crystal  symmetry  functional  other spins edge below the valence band top [eV]  other spins edge above the conduction band bottom [eV]
ZnV3O7  Pnma  r2SCAN+U  1.88  0.58
CsNiPO4·6H2O  F-43m  r2SCAN+U  0.10  0.17
K3GdF6  P21/c  r2SCAN meta-GGA  0.84  0.13
Ag2RuF6  P42/mnm  r2SCAN meta-GGA  0.48  1.37
Li2Mn3SnO8  Cmc21  r2SCAN+U  0.05  0.17
NaCaNpBr6  P-31c  r2SCAN+U  1.29  0.85
SrPuO4  C2/m  r2SCAN+U  0.73  0.94
Na2MnTi2Se6  C2/m  r2SCAN meta-GGA  0.36  0.03
Nd2US5  Pnma  r2SCAN meta-GGA  1.09  0.33
CrVW2O8  Cmmm  r2SCAN+U  1.85  1.05
Cu2O(SeO3) (copper oxoselenite)  P213  r2SCAN+U  0.20  0.03
MgMn4O8  Pc  r2SCAN+U  0.17  0.13
Bi12NiO20  C2  r2SCAN+U  0.20  2.66
ZnVAs2O7  P21/c  r2SCAN+U  0.63  0.59
LaGd(PO4)2  I-4m2  r2SCAN meta-GGA  0.00  1.31
Zn2NiSeO6  C2/c  r2SCAN+U  0.57  0.07
C14H12CuN2O10  P-1  r2SCAN+rVV10  0.14  0.28
TiVO4  Pmn21  r2SCAN+U  1.54  0.41
Fr2VOF4·H2O  C2/c  r2SCAN+U  2.52  0.76
SrInUBr6  P-31c  r2SCAN+U  1.21  0.32
CuNiCoF6  C2/c  r2SCAN+U  0.32  2.57
CsSrVBr6  P312  r2SCAN+U+rVV10  0.47  1.25
Ge3MoF9  Cc  r2SCAN+U  0.52  0.10
NaNiAl3Cl12  P21/c  r2SCAN+U+rVV10  0.16  2.48